Computed values

Task: estimate the DFT-r2SCAN result for orthorhombic CaMoO3 (calcium molybdenum oxide) (space group No. 62) (no spin).
Answer: density 5.21 g/cm³, cohesive energy 5.82 eV/atom and states at Fermi level 0.504 per eV per atom
As measured, CaMoO3 (perovskite type, Pnma) has a density of 5.171 g/cm³ (X-ray cell volume).

Q: What does r2SCAN+rVV10 give for orthorhombic MgSnSe3 (magnesium tin selenide) (space group No. 70)?
A: The density is 5.07 g/cm³, the energy above competing phases is 134 meV/atom and the cohesive energy is 3.40 eV/atom.

Q: What does r2SCAN+rVV10 give for Mg2In2Se5 (space group R3m)?
A: The density is 4.87 g/cm³, the energy above competing phases is 76 meV/atom and the cohesive energy is 3.46 eV/atom.

Task: estimate the r2SCAN+rVV10 result for tetragonal BaNd2Co2Si2 (barium neodymium cobalt silicide) (space group No. 139).
Answer: density 5.69 g/cm³, energy above competing phases 42 meV/atom and states at Fermi level 0.30 per eV per atom

Task: estimate the DFT-r2SCAN result for tetragonal intermetallic Pt27Cu5 (space group No. 139).
Answer: density 19.63 g/cm³, energy above competing phases -1 meV/atom, cohesive energy 5.50 eV/atom and states at Fermi level 1.06 per eV per atom

Q: What does DFT-r2SCAN give for orthorhombic Ag12 O16 P3 Ru1 (space group No. 22)?
A: The density is 6.52 g/cm³ and the cohesive energy is 4.01 eV/atom.

Q: What does DFT-r2SCAN give for Sr23SiO24 (space group Pm)?
A: The density is 4.89 g/cm³, the energy above competing phases is 72 meV/atom and the cohesive energy is 5.28 eV/atom.

Task: estimate the DFT-r2SCAN result for tetragonal Ge1 Mo1 Si1 (space group No. 129).
Answer: density 7.19 g/cm³, cohesive energy 4.86 eV/atom and states at Fermi level 0.123 per eV per atom

Task: estimate the DFT-r2SCAN result for monoclinic Ca5 O4 Te1 (space group No. 11).
Answer: density 3.49 g/cm³, energy above competing phases 175 meV/atom and cohesive energy 5.19 eV/atom

Q: What does DFT-r2SCAN give for tetragonal intermetallic ScAu2In (space group No. 123)?
A: The density is 11.64 g/cm³, the energy above competing phases is 85 meV/atom, the cohesive energy is 3.94 eV/atom and the states at Fermi level is 0.38 per eV per atom.

Q: What does DFT-r2SCAN give for Ba2MgO2F2 (space group I4/mmm)?
A: The density is 5.41 g/cm³, the energy above competing phases is 38 meV/atom and the cohesive energy is 5.28 eV/atom.

Task: estimate the r2SCAN+rVV10 result for KNi4Sc16Ge4Te16 (space group P-6m2).
Answer: density 5.10 g/cm³, cohesive energy 4.77 eV/atom and states at Fermi level 0.277 per eV per atom

Q: What does DFT-r2SCAN give for cubic intermetallic MgRh2In (space group No. 225)?
A: The density is 9.20 g/cm³, the cohesive energy is 4.34 eV/atom and the states at Fermi level is 0.321 per eV per atom.

Task: estimate the DFT-r2SCAN result for orthorhombic Ag1 As1 Ca1 O4 (space group No. 63).
Answer: density 4.91 g/cm³, energy above competing phases -5 meV/atom and cohesive energy 4.58 eV/atom

Q: What does r2SCAN+rVV10 give for cubic Pb2Pa2O7 (lead protactinium oxide) (space group No. 227)?
A: The density is 8.89 g/cm³, the energy above competing phases is 98 meV/atom and the cohesive energy is 6.51 eV/atom.

Q: What does DFT-r2SCAN give for tetragonal intermetallic Co2NbAl (space group No. 123)?
A: The density is 7.46 g/cm³, the energy above competing phases is 146 meV/atom, the cohesive energy is 5.17 eV/atom and the states at Fermi level is 0.33 per eV per atom.

Task: estimate the r2SCAN+U result for triclinic CuMg4O5 (copper magnesium oxide) (space group No. 2).
Answer: density 4.28 g/cm³ and energy above competing phases 33 meV/atom

Q: What does DFT-r2SCAN give for Ba38O39 (space group I4/m)?
A: The density is 5.87 g/cm³, the energy above competing phases is 26 meV/atom, the cohesive energy is 5.15 eV/atom and the states at Fermi level is 0.36 per eV per atom.

Q: What does r2SCAN+rVV10 give for Gd2IrTe (space group Cmcm)?
A: The density is 10.21 g/cm³, the energy above competing phases is 48 meV/atom, the cohesive energy is 5.84 eV/atom and the states at Fermi level is 0.45 per eV per atom.

Task: estimate the r2SCAN+rVV10 result for monoclinic Al2 Hg3 Li2 Mg2 S9 (space group No. 8).
Answer: density 4.21 g/cm³, energy above competing phases 45 meV/atom and cohesive energy 3.53 eV/atom

Task: estimate the DFT-r2SCAN result for tetragonal RuNbO4 (ruthenium niobium oxide) (space group No. 109).
Answer: density 6.39 g/cm³, energy above competing phases 18 meV/atom, cohesive energy 6.13 eV/atom and states at Fermi level 0.11 per eV per atom

Task: estimate the r2SCAN+rVV10 result for monoclinic As10 Cd1 Cs4 Sb4 (space group No. 5).
Answer: density 4.13 g/cm³, energy above competing phases 84 meV/atom and cohesive energy 2.72 eV/atom

Task: estimate the DFT-r2SCAN result for triclinic CsUV3O11 (cesium uranium vanadium oxide) (space group No. 2).
Answer: density 4.88 g/cm³, energy above competing phases 10 meV/atom and cohesive energy 5.94 eV/atom

Q: What does DFT-r2SCAN give for Pt2CuB (space group Cmcm)?
A: The density is 15.55 g/cm³, the energy above competing phases is -13 meV/atom, the cohesive energy is 5.60 eV/atom and the states at Fermi level is 0.25 per eV per atom.

Q: What does DFT-r2SCAN give for MnB13C (space group Ima2)?
A: The density is 3.07 g/cm³, the energy above competing phases is 80 meV/atom and the cohesive energy is 6.13 eV/atom.

Q: What does DFT-r2SCAN give for hexagonal Ag3Ta4S8 (silver tantalum sulfide) (space group No. 186)?
A: The density is 7.55 g/cm³, the energy above competing phases is 27 meV/atom, the cohesive energy is 5.22 eV/atom and the states at Fermi level is 0.24 per eV per atom.

Task: estimate the DFT-r2SCAN result for GeS2 (space group P42/nmc).
Answer: density 3.26 g/cm³, energy above competing phases 40 meV/atom and cohesive energy 3.60 eV/atom
As measured, GeS2 (orthorhombic, Fdd2) has a density of 3.01 g/cm³ (298 K). As measured, GeS2 (phase not stated) has a cohesive energy of 3.63 eV per atom (heats of formation).

Q: What does DFT-r2SCAN give for rhombohedral Sc7Hg4B12 (scandium mercury boride) (space group No. 166)?
A: The density is 7.10 g/cm³, the energy above competing phases is 26 meV/atom, the cohesive energy is 5.27 eV/atom and the states at Fermi level is 0.35 per eV per atom.

Task: estimate the DFT-r2SCAN result for Ti2ZnN MAX phase.
Answer: density 5.59 g/cm³, cohesive energy 5.05 eV/atom and states at Fermi level 0.472 per eV per atom

Q: What does r2SCAN+U give for monoclinic Ca1 Nd1 Ni1 O6 Ta1 (space group No. 4)?
A: The density is 7.14 g/cm³ and the energy above competing phases is -12 meV/atom.

Q: What does r2SCAN+rVV10 give for trigonal O2 Si1 (space group No. 152)?
A: The density is 2.71 g/cm³, the energy above competing phases is -456 meV/atom and the cohesive energy is 6.56 eV/atom.
Experiment gives it a density of 2.648 g/cm³ (α-quartz, calculated from cell) and a cohesive energy of 1859 kJ/mol (α-quartz, 298 K, enthalpy of atomisation from thermochemical data).

Task: estimate the r2SCAN+rVV10 result for monoclinic MgCrO4 (magnesium chromium oxide) (space group No. 12).
Answer: density 3.18 g/cm³, energy above competing phases 17 meV/atom and cohesive energy 5.12 eV/atom